First-principles data

compound, case, theory, shortest Zn-Rh distance from the solute [Å], shortest Zn-Al distance from the solute [Å], Voronoi volume of the Zn solute [Å³]
substitutional Zn at the Rh site of the Σ5 (310)[001] symmetric tilt grain boundary in CsCl-type RhAl, "site of lowest segregation energy, one solute atom per 0.84 nm²", r2SCAN, 2.45, 2.60, 14.9